Calculated properties

| compound | space group | case | theory | remark | highest phonon wavenumber at q = 0 (without LO–TO splitting) [cm^-1] |
|---|---|---|---|---|---|
| CoI3 | R-3 | at 1.5 GPa | rVV10 | without LO-TO splitting | 228 |
| YNi$_2$Al$_3$ | P6/mmm | - | r2SCAN meta-GGA | without LO-TO splitting | 493 |
| MgCuAl | Cmcm | - | PET-OMAD-S (machine-learned potential) | without LO-TO splitting | 450 |
| Ba$_3$Zn$_3$AsP$_2$H$_3$ | R3 | - | GGA-PBEsol | without LO-TO splitting | 1153 |
| In$_3$GaSe$_2$S$_2$ | R3m | - | PET-OMat-S+D3(BJ) (machine-learned potential) | without LO-TO splitting | 285 |
| Cd2LaS3 | P-3m1 | - | HSE06 hybrid DFT | without LO-TO splitting | 264 |
| NaLiNb$_2$S$_4$ | P$\bar{3}$m1 | - | optB88-vdW | without LO-TO splitting | 443 |
| CdSb$_2$ | I4$_1$22 | - | r2SCAN meta-GGA | without LO-TO splitting | 177 |